Computed values

r2SCAN+rVV10 predicts that amorphous SiCaOxNy (Si:Ca = 58:42, O:N = 82:18) (remark: a learned potential made the glass) has a mass density of 2.824 g/cm³, a Young's modulus E of 89.3 GPa, an avg. CN of cations of 4.87, an average bond length of 2.050 Å and an energy of formation ΔE_f of -2.82 eV/atom.
r2SCAN with HSE06's shift gives amorphous SiMgOxNy (Si:Mg = 53:47, O:N = 62:38) (remark: a learned potential made the glass) a calculated optical band gap E_g from the Tauc plot of 4.86 eV and a refractive index at 633 nm of 1.763.
r2SCAN+rVV10 predicts that amorphous HfZrOxNy (Hf:Zr = 95:5, O:N = 69:31) (remark: a learned potential made the glass) has a mass density of 9.593 g/cm³, a Young's modulus E of 154 GPa, an avg. CN of cations of 6.07, an average bond length of 2.133 Å and an energy of formation ΔE_f of -3.05 eV/atom.
HSE06 hybrid DFT gives amorphous Ge₀.₂₁Te₀.₁₇₄S₀.₆₁₆ (remark: a learned potential made the glass) a calculated bandgap without tail states of 2.44 eV.